DFT results

4H-carborundum, Fe at the Si position (Fe_Si), in its lowest form at each charge
functional: DFT-HSE06
remark: not checked against measurements
hydrostatic strain-induced shift in formation energy for charge state q = 0 at ΔV/V = -1.5%: 71 meV
hydrostatic strain-induced shift in formation energy for charge state q = 0 at ΔV/V = +1.5%: -72 meV
formation enthalpy change of the defect in charge state 0 with -2% equibiaxial strain in the (001) plane: 81 meV
formation enthalpy change of the defect in charge state 0 with +2% equibiaxial strain in the (001) plane: -129 meV
formation enthalpy change of the defect in charge state 0 with uniaxial loading along [100] to -1% strain, preferred orientation: -35 meV
formation enthalpy change of the defect in charge state 0 with uniaxial loading along [100] to +1% strain, preferred orientation: -72 meV

WO₂(ads) → WO(ads) + O(ads) on the W(110) surface
functional: RPBE//rev-vdW-DF2
Ea from the adsorbed reactant: 1.16 eV
apparent activation energy relative to the gas-phase reactant: -4.18 eV

a 3-atom Bi cluster on Ru(0001), lowest form found, unreacted with the surface
functional: DFT-PBEsol
remark: the same calculation in r2SCAN+rVV10 missed its lab check
per-atom dissociation energy of the supported cluster into isolated adatoms: 0.07 eV
energy to remove one atom from the cluster as an isolated adatom: 0.11 eV
cluster binding energy per atom with respect to atoms in vacuum (> 0 if bound): 4.65 eV

amorphous In-Ga oxide (In:Ga = 3:1), O atom (bonded to 4 In; 2.49 Å from the defect) at interstitial H (charge -1; as H on metal; nearest metals In at 1.8 Å, In at 1.9 Å, Ga at 3.1 Å, In at 3.2 Å and In at 3.4 Å)
functional: HSE06 on r²SCAN geometries
remark: such values missed their lab check; a learned potential made the glass; usually not the lowest form at this charge; includes a lasting rearrangement of the glass
electric quadrupole coupling constant C_Q of the O-17 nucleus: -3.08 MHz

Si–O bond-breaking reaction of the OH⁻ anion with the zirconium silicate cluster Si(OH)₃-OZr(OH)₃ in water, 3 further explicit waters, etchant at 1 mol/L, an alternative to the lowest path found, associative path
functional: ωB97M-V/C-PCM//B3LYP-D4
remark: this method missed its lab check; the metal has fewer neighbors than in many solids, so may react far more easily than its film; the metal may hold too few waters; forms with a further bridge, which can be much lower, were left out
Gibbs free energy of activation ΔG‡ at 25 °C for the greatest climb from the reactants or any previously reached minimum: 82.7 kJ/mol

clean Si(001)-(2×1) apart from the reaction site, reaction H* + H* → H2(g) (recombinative desorption) at facing atoms of two dimer rows (Ge-H and Ge-H), 2.36 nm² cell
functional: RPBE//r²SCAN+rVV10
remark: not checked against measurements; a bare dimer is flat rather than buckled in some state; a state with two lone dangling bonds may have a lower, spin-polarized form; includes a rearrangement after desorption
desorption energy of the volatile product: -0.90 eV

8-layer stack of H-MoTe2 in AbA BcB CaC AbA BcB CaC AbA BcB stacking, sites lettered from the bottom, anions in capitals
functional: r²SCAN+rVV10
remark: not checked against measurements
CBM weight on layer 3 from the bottom: 22 %
CBM weight on layer 4 from the bottom: 7 %
CBM weight on layer 5 from the bottom: 2 %
CBM weight on layer 6 from the bottom: 0.00 %
CBM weight on layer 7 from the bottom: 0.00 %
CBM weight on layer 8 from the bottom: 0.00 %

the gas-phase dissociative ionization e⁻ + Ti(O)H2 → Ti(O)H + H⁺ + 2 e⁻
functional: PBE0-D3(BJ)//ωB97X-D3(BJ)
remark: not checked against measurements
thermodynamic threshold energy at 0 K: 16.15 eV

alpha-aluminium oxide in #167, C at the Al position (C_Al), charge 0, spin 1/2, about C3 symmetry, nucleus: Al with 6 O at 1.83 to 2.12 Å, 3.17 Å from the atom with the most spin, mean of 3 alike
functional: DD-PBE0 on HSE06 geometries
remark: the isotropic part lacks core polarization
²⁷Al isotropic hyperfine coupling constant: 12.6 MHz
axial part b of the aluminum-27 hyperfine interaction (A∥ = A_iso + 2b): 1.41 MHz

gas-phase reaction Al(N(CH3)2)Cl2 → Al(CH3NCH2)Cl2 + H
functional: ωB97M-V//PBE0-D3(BJ)
remark: not checked against measurements
ΔH_rxn at 298 K: 383.5 kJ/mol

gas-phase reaction CH3CH(CH3)NCHCHNC(CH2)CH3 → CH3CHNCHCHNC(CH2)CH3 + CH3
functional: PBE0-D3(BJ)
ΔH_rxn at 298 K: 273.0 kJ/mol
reaction entropy change, ΔSr, at 298 K and 1 bar: 168 J/(mol K)

the aqueous equilibrium [Fe(C2H5NO2)(OH)(H2O)4]²⁺ + C2H4NO2⁻ ⇌ [Fe(C2H4NO2)2(H2O)2]⁺ + 3 H2O, ligand, in any protonation state: glycinate
functional: r²SCAN-D4/SMD//B3LYP-D4 with 12 explicit outer waters
remark: the same calculation in ωB97M-V/SMD missed its lab check; the method's mean absolute error on like measurements is 1.9 log units
log K for binding at 25 °C: 6.2

gas-phase reaction MoO2Br2 + SiH3OH → MoO2(OSiH3)Br + HBr, second reactant: a molecular model of a lone silanol, in its smallest model; surface modeled: silica
functional: ωB97X-D3(BJ)
new Mo–O bond length in the first product: 1.85 Å
first-product Mayer bond order for the newly created Mo–O bond: 0.86
first product's Hirshfeld charge on molybdenum: 0.94 e
d(H–Br) of the new bond in the second product: 1.42 Å
Mayer bond order (MBO) of the newly formed H–Br bond in the second product: 0.99

beta-gallia in #12, missing Ga atom (v_Ga), charge 0, spin 1/2, on the Ga site with 4 O at a mean 1.84 Å, about C1 symmetry, nucleus: Ga with 4 O at 1.80 to 1.99 Å, 2.76 Å from the atom with the most spin
functional: r²SCAN on HSE06 geometries
remark: this charge is never the stable one; the isotropic part lacks core polarization; in a test radical the isotropic part was over 25% off the all-electron value
A_iso(⁶⁹Ga): -36.5 MHz
dipolar hyperfine coupling T(⁶⁹Ga) (A∥ = A_iso + 2T): 1.45 MHz

amorphous InGaZnO4, Zn atom (with a share of the trapped electrons; neighbours O at 1.96, 1.99 and 2.11 Å; nearest metal Ga at 2.46 Å; 3.58 Å from the defect) at interstitial H (charge -1; as a hydroxyl; nearest metals In at 2.6 Å, Zn at 2.6 Å, Ga at 2.7 Å, In at 2.7 Å and In at 2.7 Å)
functional: r²SCAN ΔSCF
remark: not checked against measurements; a learned potential made the glass; metals trap two of the electrons, and in HSE06 such forms are almost never as stable as charge +1; without the cell's charged background, about 0.2 eV higher per unit of positive charge
zinc 2p core-level binding energy minus its mean value in the film without defects: 0.08 eV

surface dissociation step CH₃N(CH₂)CH₂CHN(C)CH₃* + * → CH₃N(C)CHCH₂N(CH₂)CH₂* + H* on Al/Co-terminated CoAl(110)
functional: harmonic transition-state theory on optB88-vdW//rev-vdW-DF2
remark: the same calculation in rev-vdW-DF2 missed its lab check on barriers
decadic logarithm of the forward rate coefficient in s⁻¹ at 200 °C: 6.4
decadic logarithm of the forward rate coefficient in s⁻¹ at 300 °C: 7.5
decadic logarithm of the forward rate coefficient in s⁻¹ at 400 °C: 8.3
log10 of the reverse rate constant in s⁻¹ at 300 °C, per site at unit coverages: 5.1

reaction 1/2 [RhCl(CO)2]2(g) + 1/2 H2O(g) → Rh(s) + 1/2 CO2(g) + 3/2 CO(g) + HCl(g)
functional: ωB97M(2) with measured sublimation enthalpies
remark: the same calculation in ωB97M-V missed its lab check
298 K reaction enthalpy: 0.87 eV

diamond cubic elemental silicon in #227, substitutional Ge impurity neighboring a substitutional N impurity (Ge_Si–N_Si), charge 0, spin 1/2, about C3v symmetry, nucleus: Si with 4 Si at 2.34 to 2.36 Å, 3.84 Å from the atom with the most spin, mean of 6 alike
functional: r²SCAN on HSE06 geometries
remark: sensitive to the k-mesh; the isotropic part lacks core polarization
isotropic HFCC of ²⁹Si: -4.90 MHz
²⁹Si dipolar hyperfine coupling T (A∥ = a_iso + 2T): 0.28 MHz

gaseous GaMe(OAc), name: (acetato)(methyl)gallium
functional: B2GP-PLYP-D3(BJ)//ωB97X-D3(BJ)
remark: not checked against measurements
vertical IP: 7.56 eV
ionization energy (adiabatic): 6.31 eV
electron affinity (vertical): 0.84 eV
adiabatic electron affinity: 1.46 eV
vertical electron detachment energy of the anion: 2.07 eV

unsupported 2-cation-layer (100) slab cleaved from ferroelectric o-HfO₂ (Pca21), polar axis c, in-plane lattice relaxed, with areas as cut, bare
functional: r²SCAN+rVV10
remark: not checked against measurements; the film left that phase as it relaxed, and what it became depends on the search
effective coordination number (ECoN) of cation layer 1, counted from the surface (average of the two surfaces): 4.9

amorphous Si₃N₄ with 4.3 NH₂ and 4.3 NH per 100 Å² of surface, (1-ethyl-1,4-cyclohexadiene)(ethylbenzene)ruthenium adsorbed on a full inhibitor layer of acetic acid (bound by AcOH + NH2* → C2H3O2* + NH3; 4.3 per nm²), less one molecule per cell,, 1.16 nm² cell
functional: rev-vdW-DF2//r²SCAN+rVV10
remark: not checked against measurements; crowded by its periodic images; one patch of a glass that a learned potential made; the slab has a lower form
adsorption energy for molecular (undissociated) adsorption, negative if favourable: -0.87 eV

amorphous In-Ga-Zn-O (In:Ga:Zn = 5:1:6), O atom (bonded to 1 In, 1 Ga and 1 Zn; 2.95 Å from the defect) at an O vacancy (charge +2; the missing O was bonded to 2 In and 2 Zn; nearest metals In at 2.5 Å, Zn at 2.6 Å, Zn at 2.6 Å, Zn at 2.6 Å and In at 2.7 Å)
functional: DFT-r2SCAN
remark: not checked against measurements; a learned potential made the glass; without the cell's charged background, about 0.2 eV higher per unit of positive charge; with the core hole its sign may differ
initial-state ΔBE(O 1s) vs. the O mean in the defect-free film: 0.19 eV
initial-state O 1s core-level binding energy shift relative to the same atom in the defect-free structure: 0.28 eV

the gas-phase dissociative electron attachment e⁻ + ZnCl2(AsH3) → ZnCl2⁻ + AsH3
functional: CCSD(T)//ωB97X-D3(BJ)
remark: not checked against measurements
thermodynamic threshold energy at 0 K: -0.74 eV

zinc-blende gallium(III) arsenide in #216, Pt at the Ga position (Pt_Ga), net spin 0 μB at charge -1 and 1 μB at charge -2
functional: DFT-r2SCAN
remark: the spin is unsure; a lower electronic state was found; such energies were too low in their lab check
optical ionization energy (vertical) for electron detrapping from charge -2: 0.19 eV
photon energy of vertical emission on hole capture at charge -2, if radiative: 0.76 eV

InGaZnO₄ (space group R3m) doped with 1.4×10²¹ cm⁻³ Hf on 11.1% of the Ga sites, crystal with Ga and Zn in separate layers, periodic array of neutral dopants, at the undoped r2SCAN lattice, no spin-orbit coupling
functional: DFT-r2SCAN
remark: not checked against measurements
dopant scattering strength for electrons 1.51 eV from the band edge at scattering vector 0.73 Å⁻¹, as rms matrix element times cell volume: 43 eV Å³

clean copper (111) versus OH-terminated amorphous SiO₂ (4.1 OH/nm²), initial uptake of HfI4 after the inhibitor trimethoxy(propyl)silane (100 Pa; a full layer wherever it stays), precursor at 10 Pa
functional: transition-state theory on rev-vdW-DF2//r²SCAN+rVV10 (no better than guessing on published processes)
remark: this method missed its lab check on sticking probabilities; first steps on ideal surfaces, not a film's selectivity; one patch of a glass that a learned potential made; the reference surface relaxed to a lower form; the slab has a lower form; this approach missed its lab check on selectivity; uptake on Cu(111) may be too high
log10(R_Cu(111)/R_SiO₂) for uptake at 150 °C: 0.0
log10(R_Cu(111)/R_SiO₂) for uptake at 250 °C: 0.0
log10(R_Cu(111)/R_SiO₂) for uptake at 350 °C: -0.8

individual Ir atom on a free-standing 1H-MoTe₂ monolayer in which O occupies one Te site of the upper Te plane
functional: HSE06+rVV10 on r²SCAN+rVV10 geometries
remark: not checked against measurements; may not be converged; a trap on the path costs more to leave; from below, a trap on the path costs more to leave
penetration barrier from above, relative to the landing site: 0.37 eV
through-sheet diffusion barrier from below, starting at the landing site: 0.17 eV

amorphous WO₃, OH coverage 4.1 nm⁻² (native WOx model), bis(dimethylamino)dimethylsilane adsorbed, 1.46 nm² cell
functional: transition-state theory on ωB97M-V//r²SCAN+rVV10
remark: not checked against measurements; one patch of a glass that a learned potential made
Arrhenius activation energy for molecular desorption (250 °C): 1.11 eV
lg(k_des/s⁻¹), molecular desorption, T = 150 °C: 7.9
lg(k_des/s⁻¹), molecular desorption, T = 250 °C: 10.5
lg(k_des/s⁻¹), molecular desorption, T = 350 °C: 12.2

amorphous Si₄₀O₄₀N₁₈C₁₀H₁₄ cell representing SiOCN with 11 at.% H, one NO molecule, at one cell's lowest site, centred 3 Å from the nearest atom of the undisturbed glass, closest contact O to H 2.45 Å
functional: r²SCAN+rVV10
remark: not checked against measurements; the glass is a bond-switching model; the search can miss sites where the gas takes an electron or reacts
E(host + dissolved gas) − E(host) − E(free gas): -0.38 eV
change in zero-point energy on dissolution: 0.02 eV

Ta₄N₃ in #139, Ni at the N position (Ni_N), an ordered alloy, the lowest of the inequivalent sites, rich limits set by the pure elements or spontaneous vacancies, ignoring other compounds
functional: DFT-r2SCAN
remark: not checked against measurements
solution energy of Ni under Ta-rich conditions, relative to bulk Ni: 2.83 eV
solution energy of Ni under N-rich conditions, relative to bulk Ni: 3.20 eV

bixbyite yttrium(III) oxide, Si at the Y position neighboring an interstitial H atom (Si_Y–Hᵢ), in its lowest form at each charge
functional: DFT-HSE06
remark: not checked against measurements
minimum principal component of the elastic dipole tensor for q = 0 (positive = expansive): -0.9 eV
median of the three elastic dipole tensor eigenvalues for the defect with charge 0 (positive when the crystal tends to expand): -0.9 eV
highest principal component of the elastic dipole tensor, P_max (charge state 0, positive for expansion of the host): 6.0 eV

gas-phase dissociative electron attachment e⁻ + BCl2(NMe3) → BCl(NMe3) + Cl⁻
functional: ωB97M-V//ωB97X-D3(BJ)
remark: not checked against measurements
thermodynamic threshold energy at 0 K: 0.72 eV